First-principles data

α-quartz GeO2 (P3121), F on O's site next to Y on Ge's site, charge +1, spin 1/2, about C1 symmetry, nucleus: Ge with 4 O at 1.73 to 1.80 Å, 1.8 Å from the atom with the most spin by r²SCAN on HSE06 geometries => ⁷³Ge quadrupolar coupling constant -17.8 MHz, site spin magnetisation (Voronoi-cell integration) -0.010 electrons
magnesium oxide, Pd-on-Mg substitution, spin magnetic moments of 2 and 1 μB in charge states 0 and -1, respectively by DD-r²SCAN (remark: such values missed their lab check) => relaxation energy in charge state 0, from the equilibrium geometry of charge state -1 1.42 eV, dimensionless Huang–Rhys coupling constant S for the defect relaxing in charge state 0 from its charge -1 geometry 21, ħΩ (charge 0, 0/-1 configuration coordinate) 61 meV, relaxation energy in charge state -1, from the equilibrium geometry of charge state 0 1.47 eV, dimensionless Huang–Rhys coupling constant S for the defect relaxing in charge state -1 from its charge 0 geometry 22, ħΩ (charge -1, 0/-1 configuration coordinate) 61 meV
[WO2(C3H4O3)(OH)(H2O)]- in aqueous media, octahedral, singlet, ligand bound by 1 alcohol O and 1 carboxyl O; ligand, in any protonation state: L-lactate by ωB97M-V/SMD//B3LYP-D4 with 12 explicit outer waters => sum of IAO charges on the outer-shell water molecules -0.15 e
cadmium selenide (P63mc), Ga on Cd's site at the I2 stacking fault on (0001), q = +1 by PBEsol on rescaled r²SCAN geometries (VASP) (remark: not checked against measurements; uncertain by about 0.01 eV from the potential step across the fault) => dopant segregation energy at the site closest to the fault plane, taken from the side of the polar fault with the lower dopant energy, negative values meaning segregation is favored 0.019 eV, dopant segregation energy at the most favorable site near the fault, taken from the side of the polar fault with the lower dopant energy, negative values meaning segregation is favored -0.004 eV
reaction Co(iPr-dad)2* → Co(CH3CH(CH3)NCHCNCH(CH3)CH3)(iPr-dad)* + H* on Co/Si-terminated CoSi(100) precovered with 20.5 Co per nm², 1.56 nm² cell, iPr-dad: 1,4-diisopropyl-1,4-diazabutadiene by RPBE//rev-vdW-DF2 (remark: the surface itself rearranges; may include the slab's own magnetism; DFT didn't follow the whole path) => saddle-point energy with respect to the gaseous reactant 0.51 eV
adsorbed MoO(OH)Br2 on the Mo–Si-terminated t-MoSi2(110) surface (t = tetragonal) by optB88-vdW//rev-vdW-DF2 (remark: the same calculation in rev-vdW-DF2 missed its lab check) => formation energy relative to Mo(s), HBr(g), H2O(g) and H2(g) -5.14 eV
surface-fluorinated monoclinic HfO2(-111) (F coverage: 18.3 atoms/nm²), reaction Hf(acac)* + 3 F* → Hf vacancy + HfF3(acac)(g) at a top Hf atom (originally bonded to 6 F; already out on the surface, 6.3 Å from its lattice site), reconstructed surface, 1.31 nm² cell by RPBE//r²SCAN+rVV10 (remark: not checked against measurements; the surface has many rebuilt forms, and lower ones may exist; the surface is metastable, as it has a lower form) => desorption energy (E_des) of the etch product 0.50 eV
clean (110) facet of RuAl, ordered monolayer of the alcohol C12H26O (R-OH → RO* + ½ H2, R = dodecyl), areal density 3.99 nm⁻², 1-molecule supercell by optB88-vdW on rev-vdW-DF2 geometries (remark: this kind of calculation missed its lab check; r2SCAN+rVV10's magnetism here may be an artefact; such changes were mostly too negative; noisy by about 0.05 eV) => work-function modification Δϕ due to the coating -1.91 eV
hydroxylated bixbyite Y2O3 (111) surface, bridging OH density 3.1 nm⁻², following replacement of 2.1 OH nm⁻² by Br, reaction OH(surface) + 1/2 Br2(g) → Br(surface) + 1/2 O2(g) + 1/2 H2(g), surface area of 1.94 nm² per cell by HSE06//r²SCAN+rVV10 (remark: not checked against measurements) => mean reaction energy between zero coverage and this coverage 1.07 eV
gaseous SiMe2Cl2, name: dichlorodimethylsilane by binary-encounter-Bethe (BEB) theory on Hartree-Fock orbitals with an ωB97M-V threshold (remark: this method missed its lab check) => maximum total electron-impact ionization cross section 14.5 Å²
zinc-blende SiGe (F-43m), interstitial H next to interstitial O, an ordered alloy, net spin 1 μB at charge 0 and 0 μB at charge -1 by DD-r²SCAN + one-dimensional multiphonon theory with HSE06 coupling (remark: one charge is never the lowest (negative U); such values missed their lab check badly, and real capture can be far faster) => electron capture cross section by direct multiphonon emission at room temperature for the defect in charge state 0 7.8e-15 cm²
Pca2_1 Hf0.5Zr0.5O2(111) ferroelectric capacitor with Pt(111) electrodes under short-circuit boundary conditions, 6 cation planes thick, ordered alloy, fcc Pt strained to fit the film, abrupt single-domain model, polarization counted from cubic fluorite, with 1 O added for each outermost cation at its top interface, polarized toward the top interface by r²SCAN+rVV10 (remark: not checked against measurements; an electrode reconstructed; an energy is sensitive to the k-mesh; an electrode reconstructed in the reference capacitor; includes any change in the interface's reconstruction) => energy relative to the stoichiometric interface (O2 reference at 0 K, uncorrected) -0.89 eV per O added
beta-silicon nitride, complex of a P-on-Si substitution and a P-on-Si substitution, total magnetic moment 1 μB for q = +1 and 0 μB for q = 0, metastable configuration at q = +1 by DD-r²SCAN + one-dimensional multiphonon theory with HSE06 coupling (remark: it has rearranged away from the named sites; one charge is never the lowest (negative U); from an extrapolated curve; other routes probably dominate; depends on where the coupling is taken; such values missed their lab check badly, and real capture can be far faster) => electron capture cross section by direct multiphonon emission at room temperature for the defect in charge state +1 5.5e-24 cm²
the sublimation Ti2(thd)2(OiPr)6(s) → Ti2(thd)2(OiPr)6(g), molecular crystal, space group P-1, 1 formula unit per primitive cell, hypothetical packing copied from the Hf analogue, an ordered model of a disordered crystal by r²SCAN+rVV10//rev-vdW-DF2 (remark: the same calculation in rev-vdW-DF2 missed its lab check on differences between like compounds) => electronic sublimation energy (no vibrational corrections) 212.0 kJ mol⁻¹, molar sublimation enthalpy Δ_subH_m(298 K) 210.1 kJ mol⁻¹
boron nitride (F-43m), N-on-B antisite defect, spin magnetic moments of 1 and 0 μB in charge states +1 and 0, respectively by DD-r²SCAN (remark: such values missed their lab check) => relaxation energy in charge state +1, from the equilibrium geometry of charge state 0 1.03 eV, dimensionless Huang–Rhys coupling constant S for the defect relaxing in charge state +1 from its charge 0 geometry 10, ħΩ (charge +1, +1/0 configuration coordinate) 94 meV, relaxation energy in charge state 0, from the equilibrium geometry of charge state +1 0.99 eV, dimensionless Huang–Rhys coupling constant S for the defect relaxing in charge state 0 from its charge +1 geometry 11, ħΩ (charge 0, +1/0 configuration coordinate) 80 meV
sinoite (disilicon dinitride oxide), Cr-on-Si substitution, charge +1, spin 1/2, about C1 symmetry, nucleus: Si with 1 O at 1.61 Å and 3 N at 1.71 to 1.76 Å, 3.07 Å from the atom with the most spin by hybrid DFT (HSE06) (remark: the isotropic part lacks core polarization) => ²⁹Si a_iso -11.9 MHz, axial component b of the ²⁹Si hyperfine tensor (A∥ = a + 2b) -0.96 MHz
intermediate of the gas-phase ligand exchange Ta((CH3)3CN)(N(CH3)2)3 + BCl3 → Ta((CH3)3CN)(N(CH3)2)2Cl + BCl2N(CH3)2, singlet, with both the reactant and the product bonds by ωB97X-D3(BJ) => entropy with respect to the infinitely separated reactants (298 K, 1 bar) -204.5 J/(mol K), internuclear distance R(Ta–Cl) of the additional bond between the two reactant fragments 2.87 Å, Mayer bond order (MBO) of the additional Ta–Cl bond linking the reactants 0.30, Σq_Hirshfeld (atoms of reactant 1) 0.13 e
half-monolayer (2×1) phase of O in triply coordinated sites on W(110), F atom (in F5Mo; bonded to Mo; F-Mo 1.85 Å; one of 2 alike) of reacted MoF6 (split into F5Mo (on O and W) and F (on W)), at a coverage of 0.88/nm² by PBEsol ΔSCF on r²SCAN+rVV10 geometries (remark: not checked against measurements; other products may be lower) => F 1s binding energy shift relative to F bonded to Mo in gas-phase MoF6 (work function of the adsorbate-free surface added) -4.10 eV
beta-gallium oxide (C2/m), complex of a Hf-on-Ga substitution and a Li-on-Ga substitution, charge +1, spin 1, on the Ga site with 4 O at a mean 1.84 Å and the Ga site with 6 O at a mean 2.00 Å, about C1 symmetry, nucleus: O with 3 Ga at 1.86 to 2.00 Å, 4.95 Å from the atom with the most spin by r²SCAN on HSE06 geometries => CQ(¹⁷O) 3.14 MHz, site spin magnetisation (Voronoi-cell integration) 0.151 electrons
a single Nb adatom at a close-packed step of Rh(100) by transition-state theory on RPBE with PBEsol's prefactor (remark: the same calculation in r2SCAN+rVV10 missed its lab check on barriers) => step-down hop rate per path at 25 °C 2.3e-16 s⁻¹, step-down hop rate per path at 100 °C 9.8e-11 s⁻¹, step-down hop rate per path at 250 °C 0.00025 s⁻¹, step-down hop rate per path at 400 °C 0.89 s⁻¹
Al-terminated NiAl(100) slab with In substituted at one Al site 2.9 Å below the surface by RPBE on rescaled rev-vdW-DF2 geometries (remark: the same calculation in rev-vdW-DF2 missed its lab check on pure metals; the clean slab may be magnetic) => substitution energy of In for Al (In referenced to gas-phase InH3 minus 3/2 H2, Al to solid Al) -0.24 eV
amorphous indium-gallium oxide (1:1 In:Ga), O atom (neighbours Ga at 1.89 Å (which has 4 O), Ga at 1.93 Å (4 O), Ga at 1.97 Å (5 O); 2.45 Å from the defect) at an O vacancy holding two H (charge 0; as two H on metals; the missing O was bonded to 3 Ga; nearest metals Ga at 1.6 Å, Ga at 2.1 Å, Ga at 2.4 Å, In at 3.3 Å and Ga at 3.4 Å) by HSE06 on r²SCAN geometries (remark: such values missed their lab check; a learned potential made the glass; includes a lasting rearrangement of the glass) => ¹⁷O C_Q 5.09 MHz, quadrupole asymmetry parameter η 0.54
alpha-tin monoxide (P4/nmm), complex of a H interstitial defect and a H interstitial defect, charge 0, C4v symmetry, local vibrational mode: the 2nd highest of 3, mainly a rattling of the whole H2 molecule by DFT (r2SCAN) => KE(H)/KE(mode) for one of the defect's two H atoms 0.52, fraction of the mode's kinetic energy on the other of the two defect H atoms 0.46, polar angle θ of the displacement relative to c (one H of the two in the defect) 1 degrees
Si(100)-(2×1), with one Cl on each dimer atom, etch step (*O)2(*SiCl)SiCl + Cl(g) → (*O)(*SiCl)SiCl2 + *O• (Cl• breaking the Si-O back bond, from the Si side; O inserted in two of its back bonds), 1.18 nm² cell by HSE06-D3(BJ)//r²SCAN+rVV10 (remark: not checked against measurements; without the halogen atom's spin-orbit coupling) => adsorption energy of the reactant in the initial state, negative when bound -0.21 eV
gas-phase oxidative addition Ru(chd)(CO)2 + H2S → RuH(chd)(SH)(CO)2, chd: 1,3-cyclohexadiene by transition-state theory with Eckart tunneling on r²SCAN-D4//ωB97X-D3(BJ) (remark: the same calculation in ωB97M-V missed its lab check on rates; overstated, as the saddle lies below the reactants; may be far slower at low pressure) => log10 of the high-pressure-limit rate constant (cm³ molecule⁻¹ s⁻¹) at 100 °C -10.0, log10 of the high-pressure-limit rate constant (cm³ molecule⁻¹ s⁻¹) at 200 °C -10.8, log10 of the high-pressure-limit rate constant (cm³ molecule⁻¹ s⁻¹) at 300 °C -11.3, log10 of the high-pressure-limit rate constant (cm³ molecule⁻¹ s⁻¹) at 400 °C -11.6
Hf monomer on Mg(0001) by r²SCAN+rVV10 (remark: this method missed its lab check on barriers; the adatom is partly embedded, or the surface buckles under it) => lowest-barrier direction's hop activation energy 0.066 eV
single Y atom on bicrystalline freestanding monolayer h-BN, 21.8° tilt boundary, 5-7 ring structure with N-N bonds by HSE06+rVV10 on r²SCAN+rVV10 geometries (remark: the same calculation in r2SCAN+rVV10 missed its lab check; the highest hop lies on one face, not in the crossing) => ETS (through-sheet penetration, free atom = 0) -0.36 eV, ETS for penetration vs. adatom on the pristine sheet 0.17 eV
AlN(0001) with 0.75 F per top-layer Al atom, surface Al atom (bonded to F and 3 N; 1.7 Å below the adsorbate-free surface's top heavy atom) beside intact adsorbed InMe3, at a coverage of 1.00/nm² by r²SCAN ΔSCF on r²SCAN+rVV10 geometries (remark: its lab check passed, but had no case like this; the slab has an unscreened polarization field; partly dissociated, with a bond stretched by over 18%; at best metastable, as a reacted form is lower; a bond of the surface opens) => Al 2p3/2 XPS shift due to final-state effects, measured from the substrate's own peak 0.39 eV
α-quartz silica, complex of a S-on-O substitution and a Sn-on-Si substitution, total magnetic moment 0 μB for q = +2 and 1 μB for q = +1, metastable configuration at q = +1 by DD-r²SCAN (remark: it has rearranged away from the named sites; one charge is never the lowest (negative U); such values missed their lab check) => relaxation energy in charge state +2, from the equilibrium geometry of charge state +1 2.04 eV, relaxation energy in charge state +1, from the equilibrium geometry of charge state +2 2.29 eV
polar o-ZrO2 co-doped on the cation sublattice with Y (6.25%) and V (6.25%), zero pressure, single Zr28Y2V2O64 SQS realization, uniform (no nucleation or domain walls) switching through the tetragonal phase by HSE06 on r²SCAN+rVV10 geometries (remark: not checked against measurements; the path passes a structure below both polar states; probably an upper bound) => transition-state energy for polarization switching, relative to the initial polar state 4.5 meV per formula unit
elementary step CHCCHC* → CCHC* + CH* on Ir(111) at an O precoverage of 5.8 nm⁻², in-plane cell area 1.03 nm² by harmonic transition-state theory on rev-vdW-DF2 (remark: this method missed its lab check on clean surfaces' barriers; the barrier may be too high, as the path starts above the reactants' lowest state; the layer rearranges into a higher form than its reference, and a lower one may exist) => base-10 logarithm of the forward reaction rate constant in s⁻¹ at 200 °C -4.5, base-10 logarithm of the forward reaction rate constant in s⁻¹ at 300 °C -1.5, base-10 logarithm of the forward reaction rate constant in s⁻¹ at 400 °C 0.6, log₁₀(k_−1/s⁻¹), reverse step, per site with θ = 1 for each reacting adsorbate, T = 300 °C -1.1
amorphous indium-zinc oxide (5:1 In:Zn), O atom (neighbours In at 2.10 Å (which has 5 O), In at 2.11 Å (5 O), In at 2.14 Å (5 O); 1.68 Å from the defect) at an O vacancy (charge +2; the missing O was bonded to 3 In and 1 Zn; nearest metals In at 2.2 Å, In at 2.3 Å, Zn at 2.7 Å, In at 2.7 Å and In at 3.4 Å) by HSE06 ΔSCF on r²SCAN geometries (remark: not checked against measurements; a learned potential made the glass; without the cell's charged background, about 0.2 eV higher per unit of positive charge) => O 1s XPS binding energy shift vs. the mean over O atoms in the defect-free film 0.22 eV